compound, space group, functional, remark, ratio of bulk modulus to shear modulus, longitudinal sound velocity vL [km/s], transverse elastic wave velocity vt [km/s], average speed of sound [km/s], Debye temperature θD [K], minimum lattice thermal conductivity κ_min [W/m-K]
C6H18Cl2N18NiO4, No. 143, r²SCAN+rVV10, -, 3.23, 4.12, 1.93, 2.17, 311, 1.0
PdZn8, No. 139, DFT (r2SCAN), "metallic, and in good metals electrons carry most of the heat", 2.99, 4.41, 2.12, 2.38, 295, 0.83
AlWO4, No. 65, r²SCAN+U, -, 1.92, 7.47, 4.14, 4.61, 636, 1.9
Y6PtSe5, No. 12, DFT (r2SCAN), "metallic, and in good metals electrons carry most of the heat", 1.49, 4.45, 2.65, 2.93, 301, 0.64
Li3VF6, No. 33, r²SCAN+U, -, 2.14, 5.69, 3.05, 3.41, 470, 1.4
filled skutterudite EuFe4P12, -, DFT (r2SCAN), "metallic, and in good metals electrons carry most of the heat", 1.19, 7.96, 5.01, 5.51, 682, 1.7
In11Sb3O24, No. 1, DFT (r2SCAN), -, 2.55, 6.08, 3.09, 3.46, 447, 1.3
Sr2Sc2Bi2S, I4/mmm, r²SCAN+rVV10, "metallic, and in good metals electrons carry most of the heat", 2.00, 3.78, 2.07, 2.31, 223, 0.46
Sr2PtZn2, C2/m, DFT (r2SCAN), "metallic, and in good metals electrons carry most of the heat", 2.56, 3.13, 1.59, 1.78, 179, 0.40
Ca2PdCuSb2, No. 187, DFT (r2SCAN), "metallic, and in good metals electrons carry most of the heat", 2.03, 4.17, 2.27, 2.54, 261, 0.58
Sc2Ti3Zn2, R3m, DFT (r2SCAN), "metallic, and in good metals electrons carry most of the heat", 2.08, 5.55, 3.01, 3.36, 382, 0.94
LiNdGeO4, No. 60, DFT (r2SCAN), -, 1.98, 6.29, 3.45, 3.85, 504, 1.4
PuSb, No. 225, r²SCAN+rVV10, "metallic, and in good metals electrons carry most of the heat", 1.80, 3.18, 1.80, 2.00, 188, 0.38
Ca2YCu2Al7, No. 166, DFT (r2SCAN), "metallic, and in good metals electrons carry most of the heat", 1.38, 6.56, 3.98, 4.40, 493, 1.1
C8H12BrN3O3S, P21, r²SCAN+rVV10, -, 2.73, 3.70, 1.84, 2.06, 288, 0.90
Nb2CoGa3, No. 194, DFT (r2SCAN), "metallic, and in good metals electrons carry most of the heat", 1.65, 6.03, 3.49, 3.87, 472, 1.2
Sc4Pd2AgIn, R-3m, DFT (r2SCAN), "metallic, and in good metals electrons carry most of the heat", 3.00, 4.68, 2.25, 2.53, 280, 0.71
Rh4AgIn5, No. 123, DFT (r2SCAN), "metallic, and in good metals electrons carry most of the heat", 3.43, 4.23, 1.94, 2.18, 252, 0.68
Ca3Ag3Sb2P, No. 189, DFT (r2SCAN), "metallic, and in good metals electrons carry most of the heat", 1.68, 4.31, 2.48, 2.76, 287, 0.63
MnTeSe4, C2/m, r²SCAN+rVV10, "metallic, and in good metals electrons carry most of the heat", 2.09, 3.14, 1.69, 1.89, 194, 0.43
La2BiInO7, No. 74, DFT (r2SCAN), -, 2.11, 5.82, 3.14, 3.50, 425, 1.1
Pd5GeAs, No. 123, DFT (r2SCAN), "metallic, and in good metals electrons carry most of the heat", 3.84, 4.64, 2.04, 2.30, 275, 0.78
LuIr3B2, No. 191, DFT (r2SCAN), "metallic, and in good metals electrons carry most of the heat", 2.00, 5.27, 2.89, 3.22, 406, 1.1
Mg5Au3In, No. 193, DFT (r2SCAN), "metallic, and in good metals electrons carry most of the heat", 4.09, 3.45, 1.48, 1.67, 187, 0.50
Ca2Ni5Ga4, No. 69, DFT (r2SCAN), "metallic, and in good metals electrons carry most of the heat", 2.18, 5.11, 2.73, 3.05, 360, 0.93
LaYAg4, Cmmm, DFT (r2SCAN), "metallic, and in good metals electrons carry most of the heat", 3.28, 3.56, 1.66, 1.87, 196, 0.48
α-ThNi2P2, -, DFT (r2SCAN), "metallic, and in good metals electrons carry most of the heat", 2.55, 5.18, 2.63, 2.94, 349, 0.92
Sc3Cu2Zn7, No. 166, DFT (r2SCAN), "metallic, and in good metals electrons carry most of the heat", 1.89, 5.19, 2.89, 3.22, 383, 0.98
Cu6WSiS8, No. 186, DFT (r2SCAN), -, 2.39, 4.71, 2.44, 2.74, 308, 0.76
Y2Pt9Al, No. 65, DFT (r2SCAN), "metallic, and in good metals electrons carry most of the heat", 2.73, 4.37, 2.17, 2.43, 277, 0.71
Y4CuZn2Ga, No. 166, DFT (r2SCAN), "metallic, and in good metals electrons carry most of the heat", 1.86, 4.51, 2.52, 2.81, 297, 0.67
VPt6Au, No. 123, DFT (r2SCAN), "metallic, and in good metals electrons carry most of the heat", 3.20, 4.23, 1.99, 2.24, 269, 0.74